With RPBE, we obtain for interfacial Ni in the Rh(111)/N-TiN(111) coincidence interface (N-terminated TiN) (one solute atom per 1.00 nm², matched at 16:13 surface cells, rotated by 13.9°, TiN strained by -0.4% and -0.4%) (remark: not checked against measurements; an idealized interface, with no sites tried inside the TiN) an impurity segregation energy from substitutional solution in bulk rhodium, energetically most favourable site (negative if bound) of -0.37 eV.
With DFT-r2SCAN, we obtain for Ge-doped Rh Σ5 (210)[001] symmetric tilt grain boundary (fcc) (substituting for Rh 1.8 Å from the boundary plane, one solute atom per 0.81 nm²) (remark: this method missed its lab check) an E_seg relative to a substitutional site in bulk Rh (negative if bound) of -0.12 eV.